crystal, symmetry, method, remark, H2O dissociation barrier relative to the adsorbed molecule at the DFT level used [eV], ETS for H2O dissociation with this run's functional [eV]
(001) tetragonal Sr3Ga2O6 surface, "I4/mmm, No. 139", r2SCAN meta-GGA, "on (001), O next to Sr, H to O and Sr", 0.15, -0.64